Simulation summary

formula & space group & method & B$_{0}$ [GPa] \\
\hline
BiGaZn$_{2}$O$_{6}$ & R3, No. 146 & PBEsol & 172 \\
BaSr3Pt2I2 & Pm & PBEsol & 32 \\
In$_{2}$Na$_{2}$S$_{3}$Se & C2, No. 5 & PBEsol & 27 \\
Hf$_{4}$O & Pm$\bar{3}$m, No. 221 & rev-vdW-DF2 & 148 \\